Calculated properties

rutile GeO2 (space group P42/mnm), (100) surface, 8.8 Å film / PBE+D3(BJ) / surface energy per unit area: 1.17 J m⁻²
rhombohedral Ag2In (space group R3m), (11-20) face, 6.1 Å thin film / DFT-LDA (remark: doubtful) / density of states within about 0.2 eV of the Fermi energy: 0.410 states/eV per atom